First-principles data

According to DFT (PBEsol), perovskite KTaO3 with 1 Nb for Ta in 8 formula units (stress-free, space group R3m, pseudocubic axes a ≤ b ≤ c) (remark: the same calculation in PBEsol on the r2SCAN+rVV10 structure missed its lab check) has an optical permittivity along a of 5.53, an optical permittivity along b of 5.53 and an optical permittivity along c of 5.53. At the DFT-LDA level, a (001) TiO₂/SiO₂ SL (anatase) (repeated bilayers of 2 and 1 cation planes, free of stress, C2/c symmetry, axes follow the ideal anatase cell, labeled so that a ≤ b) (remark: the same calculation in PBEsol on the r2SCAN+rVV10 structure missed its lab check) shows an optical permittivity along a of 5.51, an optical permittivity along b of 5.51 and an optical permittivity along c of 5.40.